Computed values

Within r²SCAN, V_O defect in amorphous InGaZnO4 (remark: a learned potential made the glass; not checked against measurements; the RPA puts such levels lower in energy) is found to have a standard deviation across samples of the thermodynamic (+2/0) transition level, each charge state at its most stable site of 0.06 eV. An F atom (in FXe; bonded to Xe) of reacted XeF2 (split into CH3FXe (with CH3 from the slab, with no bond to the surface) and F (on Si)) on α-cristobalite SiO2(101) surface with 4.9 Si-CH3 groups per nm² (areal coverage of 0.61 per square nanometer) was studied in r2SCAN ΔSCF on r2SCAN+rVV10 geometries (remark: its lab check passed, but had no case like this; other products may be lower), where its F 1s XPS binding energy referred to the vacuum level of the surface before adsorption and calibrated to a single measured peak equals 687.11 eV.